First-principles data

| Crystal | Case | Functional | Remark | Result |
|---|---|---|---|---|
| m-HfO₂ | Ba_Hf-Ta_Hf pair, charge -2, spin 1/2, about C1 symmetry, nucleus: Ba with 7 O at 2.36 to 2.59 Å, part of the defect, 3.35 Å from the atom with the most spin | r2SCAN on HSE06 geometries | the sign means little, as η is near 1 | quadrupole coupling constant eQV_zz/h of ¹³⁷Ba -88.5 MHz |
| monoclinic ZrO₂ | Ba_Zr, charge -1, spin 1/2, about C1 symmetry, nucleus: Ba with 8 O at 2.39 to 3.28 Å, part of the defect, 4.45 Å from the atom with the most spin | DD-PBE0 on HSE06 geometries | this charge is never the stable one | quadrupole coupling constant eQV_zz/h of ¹³⁷Ba -114 MHz; integrated spin magnetization in the atom's Voronoi volume 0.023 electrons |